Calculated properties

## GdTaO4 (C2/c)
r2SCAN, with HSE06's ε∞ results
top of the phonon spectrum at Γ with the LO–TO correction applied: 828 cm-1